DFT results

Si2CGe (#31); DFT (LDA); electronic density of states near the Fermi level (within about 0.2 eV) 0.127 states/eV per atom
TiSi (#65), (100) facet, 7.2 Å film; DFT-PBE; electronic density of states near the Fermi level (within about 0.2 eV) 0.686 states/eV per atom
Ag3Au (#194), (0001) facet, 7.1 Å film; revPBE (remark: doubtful); electronic density of states near the Fermi level (within about 0.2 eV) 0.474 states/eV per atom
CoNi2Si6 (I4/mmm), (100) surface, 7.6 Å film; DFT-PBEsol; electronic density of states near the Fermi level (within about 0.2 eV) 0.270 states/eV per atom